First-principles data

Formula	Space group	Functional	Remark	Result
Y4ScSe5	I4/mmm	r2SCAN	-	Y 4d contribution to N(E_F) in states per eV per Y atom 0.80; Sc 3d contribution to N(E_F) in states per eV per Sc atom 1.30; Se 4p contribution to N(E_F) in states per eV per Se atom 0.075
rhombohedral SrIr3	R-3m	r2SCAN	-	occupation n_5d per Ir atom 8.0; Ir 5d-band center vs. E_F (occupied states) -2.75 eV
tetragonal BaCoZnP	P4/nmm	r²SCAN+rVV10	-	ρλ product along the least favorable axis 54.3 ×10⁻¹⁶ Ω m²; transport spin polarization 10 %
rhombohedral Ti2PTe2	R-3m	r²SCAN+rVV10	-	occupation n_5p per Te atom 4.3; Te 5p-band center vs. E_F (occupied states) -2.71 eV
Ca8NiIn2	C2/m	r2SCAN	-	Ca 3d contribution to N(E_F) in states per eV per Ca atom 0.49; Ni 3d contribution to N(E_F) in states per eV per Ni atom 0.25; In 5s contribution to N(E_F) in states per eV per In atom 0.015; In 5p contribution to N(E_F) in states per eV per In atom 0.62
tetragonal HgMn(SCN)4	I-4	r2SCAN	-	average net Bader charge per Hg atom 0.64 e; average net Bader charge per Mn atom 1.58 e; average net Bader charge per C atom 0.59 e; average net Bader charge per N atom -1.44 e; average net Bader charge per S atom 0.30 e
cubic CaSc2O4	Fd-3m	r2SCAN	-	electron effective mass for density of states calculations 1.5 m₀; effective DOS N_c (T = 300 K) 4.5e+19 per cm³; energy offset of the second conduction band from the first 0.00 eV; effective mass of holes 1.9 m₀; hole density-of-states effective mass 7.6 m₀; effective density of states for holes at T = 300 K 5.3e+20 per cm³
rhombohedral Li3Pa3USe8	R-3m	r2SCAN	-	volume 26 Å³ per atom
Y5PTe4	I4/mmm	r²SCAN+rVV10	-	occupation n_4d per Y atom 2.2; occupation n_3p per P atom 4.0; P 3p-band center vs. E_F (occupied states) -3.33 eV; occupation n_5s per Te atom 1.6; Te 5s-band center vs. E_F (occupied states) -12.61 eV; occupation n_5p per Te atom 4.5
orthorhombic BaSi2O2N2	Cmc21	r2SCAN	elastically unstable	density 4.53 g/cm³
cubic ZrTiCu2	Fm-3m	r2SCAN	-	bulk modulus B 129 GPa
monoclinic ScTaIr2	Pm	r2SCAN	-	bare Drude plasma energy 4.61 eV; lowest principal unscreened plasma frequency 3.95 eV; lowest volume plasmon energy E_p 14.16 eV; solar energy absorption of an opaque layer 42 %; luminous transmittance of a 10 nm thick film 21 %; width of the photon-energy range with hyperbolic dispersion 0.00 eV